Computed values

- (111) face of bare iridium, ordered monolayer of the carboxylic acid C7H6O2 (R-COOH → RCOO* + ½ H2, R = phenyl), 5.24 × 10¹⁴ molecules/cm², 2 per cell: rev-vdW-DF2 average number of bonds between adsorbate and surface, N_b 2 per molecule, average O–Ir bond length (molecule–surface) 2.10 Å
- (111) face of bare rhodium, ordered monolayer of the phosphonic acid C6H7O3P (R-PO(OH)2 → RPO3H* + ½ H2, R = phenyl), 4.6 × 10¹⁴ molecules/cm², 2 per cell: rev-vdW-DF2 average number of bonds between adsorbate and surface, N_b 2.5 per molecule, average O–Rh bond length (molecule–surface) 2.21 Å